Within PBEsol, the (11-20) surface of LaFe in R-3m (7.9 Å film) is found to have a mean distance to the nearest neighbour of 2.436 Å, a distance between the film's outermost nuclei of 6.085 Å and a shortest distance between two atoms of 2.169 Å. Cu$_{2}$LaSrAs$_{2}$ in P$\bar{3}$m1 was studied in SG4, where its density of states within about 0.4 eV of the Fermi level equals 0.365 states/eV per atom. AuZr$_{2}$Ge$_{2}$ in P4/mbm was studied in PET-OMat-S (machine-learned potential) (remark: without LO-TO splitting), where its top optical phonon equals 267 cm-1. S substituting for P in B4PAs2Sb in Pmm2 (1 in 8) was studied in vdW-DF3-opt2, where its computed widest gap near the Fermi level equals 0.457 eV and its computed gap between filled and empty levels equals 0.000 eV. Within HSE06+D3(BJ), As substituting for S (site 1 of 8) in TaW2MoS8 in Cm (1 in 32) is found to have a density of states within about 0.4 eV of the Fermi level of 0.252 states/eV per atom. The (100) facet of ZnPt$_{2}$TiLa in I$\bar{4}$m2 (4.0 Å thick film) was studied in r²SCAN, where its mean distance to the nearest neighbour equals 2.594 Å, its distance between the film's outermost nuclei equals 1.953 Å and its shortest distance between two atoms equals 2.483 Å. The (110) facet of AgNi$_{2}$Si in P4/mmm (9.7 Å thick film) was studied in HSE06 (remark: doubtful: it includes the strain energy of another functional's geometry), where its surface energy equals 1.3 J/m2. A (110) surface slab of MoWNb (approximately 8 Å in thickness, {10-10}-oriented in the parent hexagonal frame, cobalt in place of the outermost tungsten) was studied in PBEsol, where its density of states within about 0.2 eV of the Fermi level equals 1.014 states/eV per atom. Cd incorporated on the Ag sublattice (Cd$_{Ag}$) (site 1 of 2) in SnAg$_{2}$BaSe$_{3}$Te in P1 (1 in every 8 substituted) was studied in MACE-MPA-0 (machine-learned potential), where its substitution energy equals -0.3 eV. Within PBEsol, the (11$\bar{2}$0) facet of Sc$_{2}$N in P6$_{3}$mc (4.8 Å thick film) (remark: doubtful: the cells may differ in a second way, such as a distortion that only some of them made, so their differences needn't come from the stated change) is found to have a surface energy of 1.8 J/m2. Sn incorporated on the Al sublattice (Sn$_{Al}$) (10-fold site) in Al$_{5}$Ni in I4/mcm (1 in every 40 substituted) was studied in optB86b-vdW, where its density of states within about 0.4 eV of the Fermi level equals 0.286 states/eV per atom. Ni5GaBi in P4/mmm was studied in PBEsol, where its density of states within about 0.4 eV of the Fermi level equals 0.751 states/eV per atom. Within r²SCAN, Au incorporated on the Si sublattice (Au$_{Si}$) in akimotoite (magnesium metasilicate) (25% Au doping) is found to have a net spin moment of the cell of 1 μB and a largest spin moment on one atom of 0.379 μB. The (0001) facet of calcium iridate in R$\bar{3}$ (14.5 Å thick film) was studied in r²SCAN, where its density of states within about 0.2 eV of the Fermi level equals 0.294 states/eV per atom, its spin polarisation near the Fermi level equals -90.38 % and its largest spin moment on one atom equals 0.557 μB. The (11$\bar{2}$0) facet of Sn$_{2}$AgSb in R$\bar{3}$m (6.3 Å thick film) was studied in LDA (remark: doubtful: it includes the strain energy of another functional's geometry), where its surface energy equals 0.6 J/m2. Pb incorporated on the Al sublattice (Pb$_{Al}$) in AlCu$_{7}$ in Fm$\bar{3}$m (1 in every 4 substituted) was studied in HSE06, where its substitution energy equals 1.5 eV. Au incorporated on the Rh sublattice (Au$_{Rh}$) (site 2 of 2) in Rh$_{6}$NbHf in P$\bar{6}$m2 (1 in every 18 substituted) was studied in r²SCAN, where its density of states within about 0.4 eV of the Fermi level equals 0.779 states/eV per atom. Within HSE06, W substituting for Ti in perovskite YTiO3 in Pnma (1 in 8) is found to have a computed widest gap near the Fermi level of 1.460 eV, a computed gap between filled and empty levels of 1.460 eV and a net spin moment of the cell of 10 μB. Measurements on undoped YTiO3 (Pnma) find a band gap of 1.0 eV (Mott gap, approximate). Within HSE06, a (10$\bar{1}$0) surface slab of PdRhAs (~11 Å thick, indexed on the ordered crystal's axes, outermost Pd replaced by Ni) is found to have a computed band gap of 0.0 eV. The (0001) facet of Mo$_{5}$Ti$_{2}$ in R$\bar{3}$m (19.1 Å thick film) was studied in r²SCAN, where its computed band gap equals 0.0 eV. A (001) surface slab of Ru$_{6}$Mo (roughly 12 Å in thickness, a {210} face of the cubic parent, outermost ruthenium substituted with cobalt) was studied in PBEsol, where its mean distance to the nearest neighbour equals 2.531 Å, its height between the outermost atoms equals 10.45 Å and its distance from a replaced site to the nearest atom of the rest of the film equals 2.417 Å. A (110) surface slab of CdBa (with a thickness of about 9 Å) was studied in LDA, where its density of states within about 0.2 eV of the Fermi level equals 0.946 states/eV per atom. ReTl$_{2}$Br$_{6}$ in C2/m was studied in rVV10 (remark: not the ground state), where its largest spin moment on one atom equals 2.049 μB. Within PBEsol, the (001) surface of RhCo in C2/m (17.3 Å film) is found to have a mean distance to the nearest neighbour of 2.501 Å, a distance between the film's outermost nuclei of 15.98 Å and a shortest distance between two atoms of 2.454 Å.